DFT results

## CaAgGaSe₂S [P1]
r²SCAN results
conduction-band effective mass: 0.20 m_e

## Hg₃As₂BrCl [P1]
r²SCAN+D3(BJ)-ATM+SOC results
conduction-band effective mass: 0.31 m_e

## KNaTeBr₆ [P312]
GGA-PBEsol results
conduction-band effective mass: 1.37 m_e

## ordered AgIn₀.₅Ga₀.₅Te₂ [I-42m]
HSE results
conduction-band effective mass: 0.07 m_e

## ordered CrSe₁.₂₅S₀.₇₅ [Cm]
TASK results
conduction-band effective mass: 1.42 m_e

## Ag2CdSnSSe3 [Cm]
r²SCAN results
remark: doubtful: the gap is so narrow that the bands may be inverted
conduction-band effective mass: 0.06 m_e

## Ag₂NaAsSe₄ [I-4]
r²SCAN+D3(BJ) results
conduction-band effective mass: 0.15 m_e

## KAgZnSeS [P-1]
WC results
conduction-band effective mass: 0.29 m_e